Computed values

HSE06+D3(BJ) run on ordered NbMo0.5W0.5Se4 (space group Pm, no. 6) (remark: doubtful: it includes the strain energy of another functional's geometry) finished: heat of formation = -0.8 eV per atom